Relaxed structures from a DFT study of C on B's site next to O on N's site in BN (F-43m)

They can include metastable forms, forms that only their symmetry keeps from distorting, and reference structures, such as a clean host or a free molecule. Many lattices were held, and may come from another functional. Learned potentials proposed many of the starting structures, and made any amorphous part.

A supercell with the defect (47 B, 1 C, 47 N and 1 O atoms), relaxed in r2SCAN:
96
Lattice="7.2196 -3.6098 3.6098 7.2196 -1.8049 -5.4147 0 9.0245 -1.8049" pbc="T T T"
N 8.123 4.515 -6.317
B 7.213 1.807 -5.412
B 9.017 3.613 -5.409
B 7.216 5.427 -5.427
B 5.415 7.226 -5.416
N 8.123 -0.896 -4.506
N 6.314 0.922 -4.497
N 9.922 0.903 -4.508
N 8.098 2.711 -4.496
N 6.31 4.538 -4.539
N 9.924 4.51 -4.51
N 4.512 6.327 -4.517
B 9.027 -1.803 -3.609
B 7.215 0.012 -3.597
B 10.832 -0.003 -3.614
B 5.375 1.826 -3.648
B 9.009 1.809 -3.598
B 12.634 1.807 -3.616
B 7.192 3.646 -3.646
B 10.825 3.61 -3.609
B 5.403 5.431 -3.617
B 9.017 5.409 -3.613
B 3.612 7.224 -3.607
O 6.16 2.861 -2.861
N 8.123 -2.708 -2.71
N 11.736 -2.713 -2.708
N 6.322 -0.896 -2.706
N 9.942 -0.917 -2.715
N 13.535 -0.901 -2.708
N 4.527 0.922 -2.711
N 8.147 0.877 -2.67
N 11.732 0.907 -2.718
N 2.707 2.706 -2.706
N 9.922 2.706 -2.707
N 13.538 2.714 -2.714
N 4.49 4.538 -2.708
N 8.098 4.495 -2.711
N 2.722 6.324 -2.692
N 6.315 6.318 -2.709
B 12.63 -3.609 -1.803
B 7.225 -1.808 -1.8
B 10.824 -1.812 -1.818
B 5.428 0.015 -1.81
B 9.035 -0.013 -1.792
B 12.623 0.007 -1.822
B 3.61 1.808 -1.808
B 10.832 1.803 -1.803
B 1.802 3.608 -1.794
B 5.375 3.648 -1.825
B 9.009 3.598 -1.81
B 3.603 5.428 -1.798
B 7.213 5.412 -1.807
B 1.808 7.22 -1.806
C 7.489 1.54 -1.54
N 11.732 -4.511 -0.902
N 9.924 -2.718 -0.903
N 4.525 -0.89 -0.904
N 8.131 -0.926 -0.896
N 11.709 -0.902 -0.928
N 2.71 0.904 -0.904
N 6.362 0.88 -0.879
N 9.945 0.9 -0.9
N 0.901 2.704 -0.893
N 4.526 2.712 -0.922
N 8.147 2.67 -0.878
N 2.705 4.512 -0.892
N 6.314 4.497 -0.922
N 9.922 4.508 -0.903
N 4.516 6.318 -0.897
B 10.828 -3.611 -0.004
B 5.419 -1.802 0.005
B 9.021 -1.815 0.002
B 3.615 0.004 -0.004
B 7.237 -0.013 0.014
B 10.82 0.007 -0.007
B 1.802 1.806 0.004
B 5.427 1.811 -0.014
B 9.036 1.793 0.015
B 3.609 3.614 0.001
B 7.216 3.597 -0.012
B 5.411 5.414 -0.001
N 8.121 -2.717 0.905
N 2.71 -0.9 0.9
N 6.323 -0.919 0.919
N 4.524 0.904 0.89
N 8.131 0.896 0.926
N 6.322 2.706 0.896
N 4.513 4.512 0.901
N 8.123 4.505 0.896
B 9.022 -3.613 1.804
B 3.61 -1.804 1.805
B 7.218 -1.813 1.813
B 5.419 -0.004 1.802
B 7.225 1.801 1.808
N 6.32 -2.713 2.713
B 7.218 -3.609 3.609

A supercell with the defect (47 B, 1 C, 47 N and 1 O atoms), relaxed in HSE06:
96
Lattice="7.2196 -3.6098 3.6098 7.2196 -1.8049 -5.4147 0 9.0245 -1.8049" pbc="T T T"
N 8.122 4.516 -6.317
B 7.213 1.808 -5.413
B 9.017 3.614 -5.41
B 7.217 5.427 -5.427
B 5.415 7.226 -5.416
N 8.122 -0.896 -4.506
N 6.313 0.922 -4.498
N 9.921 0.903 -4.508
N 8.098 2.711 -4.497
N 6.309 4.537 -4.538
N 9.924 4.511 -4.511
N 4.512 6.328 -4.517
N 8.122 6.317 -4.515
B 9.027 -1.802 -3.609
B 7.215 0.012 -3.598
B 10.832 -0.004 -3.614
B 5.376 1.826 -3.646
B 9.01 1.81 -3.599
B 12.634 1.807 -3.616
B 7.191 3.645 -3.645
B 10.825 3.61 -3.61
B 5.404 5.431 -3.617
B 9.017 5.41 -3.613
B 3.611 7.223 -3.607
O 6.168 2.854 -2.854
N 11.735 -2.712 -2.708
N 6.321 -0.896 -2.706
N 9.942 -0.917 -2.714
N 13.534 -0.901 -2.708
N 4.525 0.921 -2.712
N 8.144 0.88 -2.675
N 11.732 0.907 -2.718
N 2.707 2.706 -2.706
N 9.922 2.707 -2.707
N 13.538 2.714 -2.714
N 4.491 4.536 -2.709
N 8.099 4.497 -2.712
N 2.721 6.323 -2.693
N 6.315 6.318 -2.709
B 12.63 -3.609 -1.804
B 7.225 -1.808 -1.801
B 10.823 -1.811 -1.818
B 5.427 0.015 -1.81
B 9.031 -0.009 -1.789
B 12.623 0.007 -1.821
B 3.609 1.809 -1.808
B 10.833 1.803 -1.804
B 1.802 3.609 -1.794
B 5.377 3.646 -1.826
B 9.01 3.599 -1.81
B 3.603 5.428 -1.798
B 7.213 5.413 -1.807
B 1.808 7.219 -1.807
C 7.513 1.515 -1.515
N 11.732 -4.511 -0.903
N 9.924 -2.717 -0.903
N 4.524 -0.89 -0.905
N 8.13 -0.928 -0.897
N 11.711 -0.901 -0.927
N 2.71 0.904 -0.904
N 6.357 0.882 -0.881
N 9.948 0.901 -0.901
N 0.901 2.704 -0.894
N 4.525 2.712 -0.922
N 8.145 2.674 -0.88
N 2.705 4.512 -0.893
N 6.314 4.498 -0.922
N 9.922 4.508 -0.903
N 4.515 6.318 -0.898
B 10.828 -3.611 -0.004
B 5.419 -1.802 0.005
B 9.021 -1.815 0.001
B 3.614 0.004 -0.004
B 7.239 -0.009 0.01
B 10.821 0.006 -0.007
B 1.802 1.806 0.003
B 5.426 1.811 -0.014
B 9.032 1.791 0.011
B 3.608 3.614 0.001
B 7.216 3.598 -0.013
B 5.411 5.414 -0.001
N 8.12 -2.716 0.905
N 2.709 -0.9 0.9
N 6.323 -0.919 0.918
N 4.524 0.904 0.89
N 8.13 0.897 0.928
N 6.321 2.706 0.896
N 4.512 4.512 0.901
N 8.122 4.506 0.895
B 9.022 -3.613 1.804
B 3.61 -1.804 1.804
B 7.218 -1.812 1.812
B 5.419 -0.004 1.802
B 7.225 1.801 1.808
N 6.319 -2.712 2.712
B 7.218 -3.609 3.609

A supercell with the defect (47 B, 1 C, 47 N and 1 O atoms), relaxed in PBEsol:
96
Lattice="7.2196 -3.6098 3.6098 7.2196 -1.8049 -5.4147 0 9.0245 -1.8049" pbc="T T T"
B 7.213 1.807 -5.413
B 9.016 3.614 -5.41
B 7.217 5.426 -5.426
B 5.415 7.226 -5.416
N 8.123 -0.896 -4.506
N 6.313 0.921 -4.498
N 9.921 0.903 -4.507
N 8.099 2.711 -4.497
N 6.309 4.536 -4.537
N 9.924 4.511 -4.511
N 4.512 6.328 -4.517
B 9.026 -1.802 -3.609
B 7.215 0.012 -3.6
B 10.833 -0.003 -3.614
B 5.375 1.823 -3.647
B 9.009 1.81 -3.601
B 12.634 1.807 -3.616
B 7.195 3.646 -3.645
B 10.825 3.61 -3.61
B 5.403 5.43 -3.617
B 9.017 5.41 -3.613
B 3.612 7.224 -3.607
O 6.175 2.846 -2.845
N 8.122 -2.708 -2.71
N 11.735 -2.712 -2.708
N 6.321 -0.896 -2.706
N 9.942 -0.916 -2.714
N 13.534 -0.901 -2.709
N 4.525 0.92 -2.712
N 8.142 0.882 -2.673
N 11.732 0.907 -2.719
N 2.707 2.706 -2.706
N 9.922 2.707 -2.707
N 13.538 2.714 -2.714
N 4.492 4.536 -2.709
N 8.099 4.496 -2.712
N 2.721 6.323 -2.693
N 6.315 6.318 -2.709
B 12.63 -3.609 -1.804
B 7.224 -1.808 -1.801
B 10.824 -1.812 -1.817
B 5.424 0.015 -1.811
B 9.034 -0.013 -1.789
B 12.623 0.007 -1.821
B 3.609 1.808 -1.808
B 10.833 1.803 -1.804
B 1.802 3.609 -1.794
B 5.375 3.647 -1.822
B 9.009 3.601 -1.811
B 3.603 5.427 -1.797
B 7.213 5.413 -1.807
B 1.807 7.219 -1.806
C 7.503 1.526 -1.527
N 11.732 -4.511 -0.903
N 9.924 -2.717 -0.903
N 4.524 -0.89 -0.905
N 8.13 -0.927 -0.897
N 11.711 -0.901 -0.926
N 2.71 0.904 -0.904
N 6.36 0.886 -0.884
N 9.946 0.901 -0.901
N 0.901 2.705 -0.894
N 4.524 2.713 -0.92
N 8.142 2.672 -0.883
N 2.705 4.512 -0.893
N 6.314 4.498 -0.921
N 9.921 4.507 -0.903
N 0.903 6.32 -0.902
N 4.515 6.319 -0.898
B 10.828 -3.611 -0.004
B 5.418 -1.802 0.004
B 9.021 -1.815 0.002
B 3.614 0.004 -0.004
B 7.24 -0.011 0.012
B 10.822 0.006 -0.006
B 1.802 1.806 0.003
B 5.423 1.812 -0.014
B 9.035 1.791 0.014
B 3.609 3.614 0.001
B 7.216 3.6 -0.012
B 5.41 5.414 -0.001
N 8.121 -2.716 0.905
N 2.709 -0.9 0.9
N 6.323 -0.918 0.917
N 4.524 0.904 0.889
N 8.13 0.897 0.927
N 6.322 2.707 0.896
N 4.513 4.513 0.901
N 8.123 4.505 0.895
B 9.021 -3.612 1.804
B 3.61 -1.804 1.804
B 7.219 -1.813 1.813
B 5.418 -0.003 1.802
B 7.224 1.801 1.808
N 6.32 -2.712 2.712
B 7.218 -3.609 3.609

A supercell with the defect (47 B, 1 C, 47 N and 1 O atoms), relaxed in RPBE:
96
Lattice="7.2196 -3.6098 3.6098 7.2196 -1.8049 -5.4147 0 9.0245 -1.8049" pbc="T T T"
B 7.213 1.808 -5.414
B 9.017 3.615 -5.411
B 7.217 5.426 -5.426
B 5.414 7.226 -5.416
N 8.122 -0.896 -4.506
N 6.312 0.92 -4.5
N 9.921 0.904 -4.508
N 8.1 2.712 -4.499
N 6.309 4.534 -4.535
N 9.924 4.511 -4.512
N 4.513 6.327 -4.517
B 9.027 -1.802 -3.609
B 7.213 0.011 -3.602
B 10.831 -0.003 -3.613
B 5.376 1.82 -3.646
B 9.01 1.812 -3.603
B 12.634 1.807 -3.616
B 7.197 3.645 -3.645
B 10.825 3.61 -3.61
B 5.404 5.43 -3.616
B 9.017 5.411 -3.614
B 3.611 7.223 -3.607
O 6.187 2.835 -2.835
N 8.122 -2.707 -2.711
N 11.735 -2.712 -2.709
N 6.321 -0.896 -2.707
N 9.941 -0.915 -2.714
N 13.534 -0.901 -2.709
N 4.524 0.92 -2.713
N 8.141 0.883 -2.682
N 11.732 0.907 -2.718
N 2.706 2.706 -2.707
N 9.922 2.707 -2.707
N 13.537 2.714 -2.714
N 4.494 4.534 -2.709
N 8.1 4.498 -2.712
N 2.721 6.323 -2.694
N 6.314 6.318 -2.709
B 12.629 -3.609 -1.805
B 7.224 -1.808 -1.801
B 10.824 -1.811 -1.817
B 5.423 0.014 -1.812
B 9.029 -0.007 -1.786
B 12.623 0.007 -1.82
B 3.608 1.809 -1.808
B 10.834 1.803 -1.804
B 1.801 3.609 -1.794
B 5.376 3.646 -1.82
B 9.01 3.603 -1.812
B 3.603 5.427 -1.798
B 7.213 5.414 -1.807
B 1.807 7.219 -1.807
C 7.525 1.503 -1.504
N 11.732 -4.511 -0.903
N 9.924 -2.717 -0.903
N 4.523 -0.89 -0.905
N 8.13 -0.929 -0.897
N 11.713 -0.901 -0.924
N 2.709 0.904 -0.904
N 6.35 0.886 -0.885
N 9.95 0.901 -0.901
N 0.9 2.705 -0.894
N 4.523 2.713 -0.92
N 8.142 2.681 -0.884
N 2.705 4.513 -0.893
N 6.313 4.499 -0.92
N 9.921 4.508 -0.904
N 0.902 6.321 -0.902
N 4.515 6.319 -0.899
B 10.827 -3.611 -0.004
B 5.418 -1.801 0.004
B 9.021 -1.816 0.001
B 3.614 0.005 -0.005
B 7.242 -0.007 0.007
B 10.823 0.006 -0.006
B 1.801 1.806 0.003
B 5.422 1.813 -0.013
B 9.03 1.788 0.008
B 3.608 3.615 0.001
B 7.214 3.601 -0.012
B 5.41 5.415 -0.001
N 8.12 -2.716 0.905
N 2.709 -0.899 0.9
N 6.322 -0.917 0.916
N 4.523 0.905 0.89
N 8.13 0.897 0.929
N 6.321 2.707 0.896
N 4.512 4.513 0.901
N 8.122 4.506 0.895
B 9.021 -3.612 1.804
B 3.609 -1.804 1.804
B 7.218 -1.812 1.812
B 5.418 -0.004 1.801
B 7.224 1.801 1.809
N 6.319 -2.712 2.712
B 7.218 -3.609 3.609
